Simulation summary

Q: What does DD-RSH-CAM give for P on Si's site in alpha-quartz SiO2 (P3221)?
A: The distance from the P atom to its nearest neighbour, O (charge +1) is 1.50 Å, the displacement of the P atom from the lattice site (charge +1) is 0.04 Å, the distance from the P atom to its nearest neighbour, O (charge -1) is 1.57 Å and the displacement of the P atom from the lattice site (charge -1) is 0.21 Å.

Task: estimate the HSE result for a complex of an iron interstitial and a hydrogen interstitial in silicon (charge +1, spin 1, about Cs symmetry, nucleus: Fe with 9 Si at 2.30 to 2.83 Å, part of the defect and with the most spin) (remark: transition-metal guests' couplings missed their lab check; the orbital term is left out, and may be large).
Answer: isotropic ⁵⁷Fe hyperfine coupling a -19.1 MHz and axial ⁵⁷Fe hyperfine coupling b (A∥ = a + 2b) -2.78 MHz

Q: What does rev-vdW-DF2 give for adsorbed AlF on Mo(321)?
A: The shortest bond from adsorbate Al to surface Mo is 2.65 Å and the Al-F bond length within the adsorbate is 1.68 Å.

Task: estimate the GGA-PBEsol result for the band of the umbrella of CH3 bonded to C (one mode per cell) at the reacting site after the step OH* + EtSH → SEt* + H2O on hydroxylated monoclinic HfO2(-111), with 2.3 terminal OH and 2.3 bridging OH per nm² (1.3 nm² cell) (remark: not checked against measurements; the product may have lower forms).
Answer: infrared intensity (per cell, field normal to the surface) 0.0 km/mol

Q: What does r²SCAN give for a Zn atom (bonded to 5 O; 3.81 Å from the defect) at interstitial H (charge +1; as a hydroxyl; nearest metals Zn at 2.5 Å, Zn at 2.5 Å, Zn at 2.6 Å, Zn at 2.7 Å and Ga at 3.2 Å) in amorphous In-Ga-Zn oxide (In:Ga:Zn = 1:1:4) (remark: such values missed their lab check; a learned potential made the glass)?
A: The quadrupole coupling C_Q of ⁶⁷Zn is 18.0 MHz and the field-gradient asymmetry η is 0.33.

Task: estimate the harmonic transition-state theory on r2SCAN+rVV10//rev-vdW-DF2 result for the breakup of surface-bound SiH₂Br into surface-bound SiH₂ and Br fragments on (021)-oriented, Si-terminated C49 TiSi₂ (crystal axes chosen so that a < c < b) (remark: the same calculation in rev-vdW-DF2 missed its lab check on barriers).
Answer: log10 of the forward rate constant in s⁻¹ (200 °C) 6.2, log10 of the forward rate constant in s⁻¹ (300 °C) 7.3, log10 of the forward rate constant in s⁻¹ (400 °C) 8.1 and log10 of the backward rate constant in s⁻¹ (300 °C, per site at unit coverages) 2.7

Task: estimate the harmonic transition-state theory on optB88-vdW//rev-vdW-DF2 result for the reaction Ta(CH3NCH2)* → Ta* + CH3NCH2* on Al-terminated Al3Ta(110) (remark: the same calculation in rev-vdW-DF2 missed its lab check on barriers).
Answer: log10 of the forward rate constant in s⁻¹ (200 °C) -2.7, log10 of the forward rate constant in s⁻¹ (300 °C) 0.2, log10 of the forward rate constant in s⁻¹ (400 °C) 2.3 and log10 of the backward rate constant in s⁻¹ (300 °C, per site at unit coverages) 9.7

Task: estimate the PBEsol (partly with r2SCAN force constants) + T-matrix and Boltzmann transport result for Fe on C's site in 4H-SiC (P63mc) (4H polytype, quasi-cubic (k) C site, neutral, Fe relaxed off the site, like an interstitial beside a vacancy, 1e20 defects/cm³, averaged over directions) (remark: the same calculation in r2SCAN missed its lab check; from a small supercell, whose images affect the defect strongly).
Answer: lattice thermal conductivity at 200 K 225 W/(m K), lattice thermal conductivity at 400 K 106 W/(m K) and lattice thermal conductivity at 600 K 74.9 W/(m K)

Q: What does r2SCAN on r2SCAN+rVV10 geometries give for an N atom (bonded to 2 N, and to Cu of the surface) of intact adsorbed benzotriazole on clean Cu(111) surface (coverage 1.14 per nm²)?
A: The Bader charge of N (ground state) is -0.15 e, the Bader charge of N (with the core hole, counting its charge) is -0.50 e and the adsorbate's gain of Bader electrons with the core hole (which overstates the charge transfer) is 1.09.

Task: estimate the scalar-relativistic r2SCAN result for the Ge + Ba system (two neutral atoms in free space) (lowest electronic state found, positive if the Ba end is positive).
Answer: dipole moment (0.7 Å apart) 1.08 D, dipole moment (0.8 Å apart) 1.52 D, dipole moment (0.9 Å apart) 2.51 D, dipole moment (1 Å apart) 3.57 D, dipole moment (1.1 Å apart) 4.36 D and dipole moment (1.2 Å apart) 4.84 D

Task: estimate the r²SCAN result for Si on Ga's site next to interstitial H in CuAu-I ordered InGaAs2 (P-4m2) (In and Ga in alternate (001) planes (the real alloy is mostly random), charge 0).
Answer: Bader charge of As (mean over 3 atoms 2.5 Å from the defect's centre) -0.78 e, Bader charge of In (mean over 2 atoms 3.1 Å from the defect's centre) 0.72 e, Bader charge of Ga (one atom 3.1 Å from the defect's centre) 0.69 e, Bader charge of As (mean over 2 atoms 3.6 Å from the defect's centre) -0.69 e, Bader charge of As (one atom 3.7 Å from the defect's centre) -0.65 e and Bader charge of As (one atom 3.8 Å from the defect's centre) -0.69 e

Q: What does LDA on r2SCAN+rVV10 geometries give for a free-standing rock-salt (Fm-3m) MgO(110) slab with 10 cation layers (2×2 cell, with 1 NH3 taken up on each face per 50 Å² cell) (remark: not checked against measurements; sensitive to the arrangement of H)?
A: The magnitude of the difference between its faces' vacuum levels is 0.00 eV.

Q: What does RPBE//rev-vdW-DF2 give for the reaction Ru(cymene)(chd)(g) + CH3OH(g) + 33/2 O2(g) → Ru(s) + 17 CO2(g) + 13 H2(g) (chd: 1,3-cyclohexadiene, cymene: p-cymene) (remark: this method missed its lab check, putting depositions too far uphill)?
A: The electronic reaction energy is -63.21 eV, the reaction free energy with each gas at 1 bar (200 °C) is -71.45 eV, the reaction free energy with each gas at 1 bar (300 °C) is -72.75 eV and the reaction free energy with each gas at 1 bar (400 °C) is -74.10 eV.

Q: What does scalar-relativistic ωB97M-V give for the H + Zr system (two neutral atoms in free space) (lowest electronic state found, relative to the separate atoms) (remark: not checked against measurements)?
A: The interaction energy (0.6 Å apart) is 64.62 eV, the interaction energy (0.7 Å apart) is 38.35 eV, the interaction energy (0.8 Å apart) is 23.15 eV, the interaction energy (0.9 Å apart) is 13.96 eV, the interaction energy (1 Å apart) is 8.163 eV and the interaction energy (1.1 Å apart) is 4.357 eV.

Task: estimate the LDA on r2SCAN+rVV10 geometries result for an unsupported 4-cation-layer slab model of the rutile (P42/mnm) GeO₂ (110) surface (2×1 cell, with 2 × (O replaced by NH) on each face per 36 Å² cell) (remark: not checked against measurements; sensitive to the arrangement of H).
Answer: magnitude of the difference between its faces' vacuum levels 0.01 eV

Task: estimate the HSE06 on r2SCAN+rVV10 geometries result for monoclinic (P21/c) ZrO2 with Be on 3.12% of the cation sites and compensating vacancies on 1.56% of the O sites (clamped to the polar phase's (111) plane at +2% biaxial strain, in its own lowest orientation, one quasi-random Zr31BeO63 cell) (remark: not checked against measurements).
Answer: calculated band gap (counting any defect levels) 5.11 eV

Task: estimate the LAK on r2SCAN geometries result for a Zn atom (neighbours O at 1.93, 1.93, 1.95 and 2.17 Å; nearest metal Ga at 2.85 Å; 2.53 Å from the defect) at interstitial H (charge +1; as a hydroxyl; nearest metals Ga at 2.5 Å, Zn at 2.5 Å, Zn at 2.9 Å, In at 3.1 Å and In at 3.4 Å) in InGaZnO₄ in a low-density amorphous state at 5.24 g/cm³ (remark: such values missed their lab check; a learned potential made the glass).
Answer: quadrupole coupling C_Q of ⁶⁷Zn 26.4 MHz and field-gradient asymmetry η 0.15

Q: What does LAK on r2SCAN geometries give for an O atom (bonded to 2 In and 2 Zn; 3.52 Å from the defect) at interstitial H (charge -1; as a hydroxyl; nearest metals Ga at 2.4 Å, In at 2.6 Å, In at 2.7 Å, Zn at 3.3 Å and In at 3.6 Å) in amorphous mixed oxide of indium, gallium and zinc in the atomic proportions 3:1:2 (remark: such values missed their lab check; a learned potential made the glass; it may ionize in a larger cell; metals trap two of the electrons, and in HSE06 such forms are almost never as stable as charge +1)?
A: The quadrupole coupling C_Q of ¹⁷O is 3.61 MHz.

Q: What does r²SCAN give for ruthenium diffusing by the vacancy mechanism in divanadium nitride (P3̄1m) (on V's site, paired with a vacancy of V)?
A: The Bader charge of Ru (in the lowest state) is -0.19 e, the magnetic moment of Ru (in the lowest state) is 0.0 μB, the relaxation volume (in the lowest state) is -1.6 Å³ and the shortest Ru-N distance (in the lowest state) is 2.03 Å.

Q: What does LDA on r2SCAN+rVV10 geometries give for Si in place of Al at the 180° domain wall on (10-10) in wurtzite AlN (the zigzag inversion boundary IDB*, at +4% biaxial strain across the polar axis, charge +1, one defect per 94 Å² of wall, wall moving held flat) (remark: not checked against measurements)?
A: The barrier for the same area of wall without the defect is 1.817 eV.

Task: estimate the LAK on r2SCAN geometries result for an O atom (bonded to 3 Ga; 2.77 Å from the defect) at interstitial H (charge -1; as a hydroxyl; nearest metals Ga at 2.6 Å, Ga at 2.6 Å, In at 2.8 Å, Ga at 3.1 Å and Ga at 3.1 Å) in a-InGaO (In:Ga = 1:5) (remark: such values missed their lab check; a learned potential made the glass; metals trap two of the electrons, and in HSE06 such forms are almost never as stable as charge +1).
Answer: quadrupole coupling C_Q of ¹⁷O 4.41 MHz

Task: estimate the HSE06 (relaxed in HSE06) result for O at an interstitial site in amorphous In-Ga-Zn oxide (In:Ga:Zn = 2:1:1 at. ratio) (at a site where it rests at charge 0 as a peroxide ion, with O bonded to In at 2.18 Å, Ga at 2.19 Å, In at 2.24 Å, and O bonded to In at 2.11 Å) (remark: a learned potential made the glass; not checked against measurements, and a related check on crystals missed; one site in one model).
Answer: effective correlation energy U -1.38 eV

Q: What does HSE give for a complex of a vacant nitrogen site and a hydrogen interstitial in aluminum nitride (in its lowest form at each charge) (remark: not checked against measurements)?
A: The change in formation energy at a hydrostatic volume change of -1.5% (charge -2, Fermi level at the valence band top) is 82 meV, the change in formation energy at a hydrostatic volume change of +1.5% (charge -2, Fermi level at the valence band top) is -93 meV, the change in formation energy at -2% biaxial strain in the (001) plane (charge -2, Fermi level at the valence band top) is 229 meV, the change in formation energy at +2% biaxial strain in the (001) plane (charge -2, Fermi level at the valence band top) is -437 meV, the change in formation energy at -1% strain under uniaxial stress along [100] in the most favourable orientation (charge -2, Fermi level at the valence band top) is 46 meV and the change in formation energy at +1% strain under uniaxial stress along [100] in the most favourable orientation (charge -2, Fermi level at the valence band top) is -77 meV.

Q: What does r2SCAN+rVV10 give for a 5-layer stack of BN in Ab Ca Ab Ba Ac stacking (sites lettered from the bottom, anions in capitals) (remark: not checked against measurements)?
A: The valence band maximum relative to the vacuum above (at 0.95 of the way from Γ to K) is -5.894 eV, the share of the valence band maximum on layer 1 from the bottom is 14 %, the share of the valence band maximum on layer 2 from the bottom is 78 %, the share of the valence band maximum on layer 3 from the bottom is 7 %, the share of the valence band maximum on layer 4 from the bottom is 1 % and the share of the valence band maximum on layer 5 from the bottom is 0.00 %.

Q: What does r²SCAN give for an O atom (bonded to 2 In and 1 Zn; to 3 In and 1 Zn without the defect; 1.51 Å from the defect) at interstitial H (charge +1; as a hydroxyl; nearest metals Zn at 2.2 Å, Zn at 2.6 Å, In at 2.6 Å, In at 2.7 Å and In at 2.8 Å) in amorphous In-Ga-Zn oxide (In:Ga:Zn = 4:2:3) (remark: such values missed their lab check; a learned potential made the glass)?
A: The quadrupole coupling C_Q of ¹⁷O is 4.07 MHz and the field-gradient asymmetry η is 0.08.

Task: estimate the optB88-vdW//r2SCAN+rVV10 result for the reaction SiMe2(NMe2)2 → SiMe2(NMe2)* + NMe2* (SiMe2(NMe2)2 = bis(dimethylamino)dimethylsilane) on hydroxylated m-ZrO₂(1̄11) with 4.5 × 10¹⁴ bridging OH/cm² (1.33 nm² cell) (remark: r2SCAN+rVV10 missed its lab check on barriers; a lower path may exist).
Answer: transition-state energy (relative to the separated reactants) 0.13 eV

Task: estimate the LAK + defect scattering theory result for aluminum on the molybdenum site in Al₅Mo (R3̄c) (remark: not checked against measurements).
Answer: residual resistivity in the dilute limit (averaged over directions) 68.4 μΩ cm per at.%

Q: What does scalar-relativistic CCSD(T) give for the V + Nb system (two neutral atoms in free space) (lowest electronic state found, relative to the separate atoms) (remark: not checked against measurements)?
A: The interaction energy (0.35 Å apart) is 4352.6 eV, the interaction energy (0.4 Å apart) is 3011.4 eV, the interaction energy (0.45 Å apart) is 2161.7 eV, the interaction energy (0.5 Å apart) is 1587.1 eV, the interaction energy (0.6 Å apart) is 899.0 eV and the interaction energy (0.8 Å apart) is 297.5 eV.

Q: What does HSE06 on r2SCAN geometries give for an O atom (neighbours Ga at 1.86 Å (which has 4 O), Ga at 1.88 Å (4 O), Zn at 1.97 Å (4 O); H at 2.27 Å; 2.27 Å from the defect) at interstitial H (charge 0; as H on metal; nearest metals Zn at 1.8 Å, Zn at 2.3 Å, Ga at 2.5 Å, Ga at 2.9 Å and Ga at 3.1 Å) in a-GaZnO (Ga:Zn = 5:1) (remark: a learned potential made the glass; this form is never the stable one in HSE06)?
A: The isotropic ¹⁷O hyperfine coupling is -44.8 MHz, the principal ¹⁷O hyperfine value (smallest in size) is -26.5 MHz, the principal ¹⁷O hyperfine value (middle in size) is -26.6 MHz and the principal ¹⁷O hyperfine value (largest in size) is -81.3 MHz.

Q: What does PBE0-D3(BJ) on r2SCAN+rVV10 geometries give for the reaction B-O + H2 → B-H + H-O of one molecule with one B-O bond in B/P co-doped amorphous silica (3 B and 2 P per 14 Si, Si₂₈B₆P₄O₇₅ supercell) (at one 1.36 Å bond picked for a low product, with the attacked B bonded to 3 O, and the leaving O to 1 B and 1 Si at an angle of 149° to the bond) (remark: barely checked against measurements; the glass is a bond-switching model; probably about 0.2 eV too low, to judge by coupled cluster on molecules)?
A: The transition-state energy (relative to the free gas and the empty glass) is 2.04 eV and the activation barrier (from the molecule's lowest state beside the bond) is 2.15 eV.

Task: estimate the rev-vdW-DF2 on r2SCAN+rVV10 geometries result for one H2O molecule in organosilicate glass (SiCOH) with CH3/Si = 1 (Si₂₂C₂₂O₃₃H₆₆ model) (at one cell's bottleneck, centred 1.65 Å from the nearest atom of the undisturbed glass, closest contact H to H 2.07 Å) (remark: not checked against measurements; the glass is a bond-switching model; a lower path may be missing).
Answer: barrier to permeation (highest point of the easiest path through the glass, relative to the free gas) -0.03 eV and barrier to diffusion (highest point of the easiest path through the glass, relative to the lowest site) 0.50 eV

Q: What does ωB97X-D3(BJ) give for gaseous SnCl2(thf) (name: dichloro(tetrahydrofuran)tin)?
A: The zero-point energy is 3.326 eV.